Calculated properties

Bi-I, Nb_Bi, 1 in 32
functional: r2SCAN meta-GGA
density of states within about 0.4 eV of the Fermi level: 0.394 states/eV per atom